Simulation summary

DD-PBE0 on HSE06 geometries gives an O–Al defect pair (OC–AlC) in C (Fd-3m, No. 227) (charge -2, spin 1/2, about C1 symmetry, nucleus: C with 3 C at 1.47 to 1.54 Å and 1 Al at 2.21 Å, 2.92 Å from the atom with the most spin) a ¹³C Fermi contact term a of 31.9 MHz, an axial component b of the carbon-13 hyperfine tensor (A∥ = a + 2b) of 5.43 MHz and a ∫(ρ↑ − ρ↓) dV over the atom's Voronoi cell of 0.044 electrons.
PBEsol on rescaled r2SCAN geometries gives a free-standing 2.04 nm diameter [100] nanowire of WSi2 (I4/mmm) (78 atoms per repeat, as W26Si52) (remark: this method missed its lab check on elements' work functions) a work function of 4.60 eV.
RPBE ΔSCF on r2SCAN+rVV10 geometries gives a C atom (bonded to H and 2 C, and to Ru of the surface; one of 4 alike) of intact adsorbed benzaldehyde on O-precovered Ru(0001) (0.25 ML, hcp sites, 2×2) (adsorption density 0.99 nm⁻²) (remark: not checked against measurements; a bond of the surface opens) a core-level C 1s binding-energy shift (relative to C bonded to H and 2 C in gaseous benzaldehyde, a mean over 4 such atoms, after adding the adsorbate-free surface's work function) of -1.63 eV.
hybrid DFT (HSE06) predicts that Ga on Sn's site in rutile SnO2 (P42/mnm) (net spin 2 μB at charge +1 and 1 μB at charge 0, in a metastable form at charge 0) has a mass-weighted structural difference ΔQ = (Σ mi ΔR_i²)^½ between charge states +1 and 0 of 3.32 amu^½ Å and a largest single-atom relaxation between charge states +1 and 0 of 0.18 Å.
r2SCAN+rVV10 gives initially bare anatase TiO2(001), after adsorbing 3.1 HBr per nm² (1.28 nm² cell) (remark: a rebuilt layer, which a real surface needn't reach; the starting surface has a lower form) a mean net atomic charge (Bader) of added Br with 1 Ti neighbours of -0.54 e and an average Br-Ti distance for added Br with 1 bonded Ti neighbors of 2.448 Å.
hybrid DFT (HSE06) predicts that monoclinic ZrO2 of space group P21/c doped with La at a 6.25% cation-site fraction and Cl at a 3.12% anion-site fraction (no applied stress, one SQS realization with cell contents Zr30La2O62Cl2) (remark: not checked against measurements) has an ε∞ (mean) of 4.56.
hybrid DFT (HSE06) gives Sb on Al's site in InAl3P4 (P-43m) (an ordered alloy) a zero-phonon transition energy for electron capture by the q = +2 defect of 1.24 eV, a relaxation energy E_rel (electron capture, initial charge +2) of 0.30 eV, a mean phonon energy Eph for capture of an electron by the +2 charge state of 41 meV, a lower limit on the Huang–Rhys factor for electron capture by a center of charge +2 of 7.4, a classical ΔEb for nonradiative electron capture at charge +2 of 0.73 eV and an emission peak energy for radiative electron capture in charge state +2 of 0.94 eV.
harmonic transition-state theory on RPBE//rev-vdW-DF2 predicts that the reaction Al(N(CH3)2)3Cl* → Al(N(CH3)2)3* + Cl* on Al-terminated D023-ZrAl3(110) has a log10(kf/s⁻¹) at 200 °C of 9.6, a log10(kf/s⁻¹) at 300 °C of 10.4, a log10(kf/s⁻¹) at 400 °C of 11.0 and a base-10 logarithm of the per-site reverse rate constant in s⁻¹ at 300 °C and unit coverages of 3.4.
DFT (r2SCAN) predicts that an O atom (bonded to 2 In and 1 Ga; 3.52 Å from the defect) at interstitial H (charge -1; as H on metal; nearest metals Ga at 1.6 Å, In at 2.4 Å, In at 3.1 Å, In at 3.3 Å and Ga at 3.6 Å) in amorphous InGaO_x (In/Ga = 3/1) (remark: such values missed their lab check; a learned potential made the glass; usually not the lowest form at this charge; includes a lasting rearrangement of the glass; the sign means little, as η is near 1) has a ¹⁷O quadrupolar coupling constant C_Q of -4.34 MHz and a η (EFG) of 0.92.
PBEsol (partly with r2SCAN force constants) + T-matrix and Boltzmann transport gives Mn at an interstitial site (Mn_i) in alpha-Al2O3 (R-3c, No. 167) (q = +3, S = 2/2, n_def = 1×10²⁰ cm⁻³, without phonon–carrier scattering, orientational average) (remark: the same calculation in r2SCAN missed its lab check on dopants that give free carriers; the defect's scattering is probably a little low; leaves out scattering by the defect's spin or reorientation) a κL reduction at 300 K of 27 % and an additional thermal resistivity at 300 K of 10 m K/kW.
ωB97M-V/C-PCM//B3LYP-D4 predicts that Si–N bond scission in aqueous Si(CH3)3-NHSiH3, a molecular model of SiCN, by H2O with the aid of NH3 (explicit solvation by 3 further H2O, 1 mol dm⁻³ etchant, by an associative mechanism) (remark: this method missed its lab check; the change with temperature is unreliable; ωB97M-V's Si-N barriers are far below those from measured etch rates) has a common logarithm of the transition-state theory (TST) rate per bond per second in 1 molar etchant at 80 °C of -7.6.
rev-vdW-DF2 with spin-orbit coupling gives a parallel bilayer of CdI2-type CaBr2 in AbC BcA stacking (sites lettered from the bottom, anions in capitals) (remark: not checked against measurements) a valence-band maximum (VBM) energy referenced to the upper vacuum level, at a fraction 0.12 of the path from Γ to K of -7.463 eV, a VBM weight on layer 1 from the bottom of 50 %, a VBM weight on layer 2 from the bottom of 50 %, an energy of the conduction band bottom at M with the top-side vacuum level set to zero of -2.921 eV, a layer-projected weight of the conduction band minimum (CBM) on layer 1 from the bottom of 50 % and a layer-projected weight of the conduction band minimum (CBM) on layer 2 from the bottom of 50 %.